Compound  Space group  Functional  Highest long-lived on-site d-electron moment in the paramagnetic (PM) phase [Bohr magnetons]  max. d-shell μ_inst [Bohr magnetons]  Effective mass enhancement
IrRh  P6̄m2, no. 187  PBEsol+DMFT  0.138  1.317  1.120
Ti₃Cd₂  R3̄m, no. 166  PBEsol+DMFT  0.604  1.812  1.528
ZrTiNSe  R3m  PBEsol+DMFT  0.198  1.555  1.193
Cu3PtNi2  P3m1  PBEsol+DMFT  0.363  1.047  2.214